Calculated properties

Sr₂CoZnO₂Se₂ (P3m1), [11-20] axis strained uniaxially by -1.5% | LC-ωPBE (remark: not the ground state) | theoretical band gap: 7.30 eV
Zn₅Se₂S₂Te (Imm2) | DFT (r2SCAN) | volume: 22.5 Å³/atom
wolframite-type GaTaO4 (P2/c), +1.2% biaxial strain in the (001) plane | MACE-MPA-0+D3(BJ) (machine-learned potential) | lowest optical phonon at the zone centre (negative if imaginary): 105.8 cm⁻¹
digallium pentatelluride (I4/m), [100] axis strained uniaxially by +2.25% | hybrid DFT (HSE06) | volume: 33.4 Å³/atom
Si₂MoWO₁₀ (P-1) | r2SCAN+D3(BJ) | highest zone-centre vibration of the computed cell: 1098 cm⁻¹
RbCuS (Cmcm) | DFT-PBEsol | volume: 32.9 Å³/atom
ditantalum silicide (I4/mcm), biaxially strained by +1.5% in the (001) plane | DFT (r2SCAN) | volume: 16.3 Å³/atom
NiAlGe (F-43m) | HISS | density of states within about 0.2 eV of the Fermi level: 0.257 states/eV per atom | mean Fermi velocity: 11.82 10⁵ m/s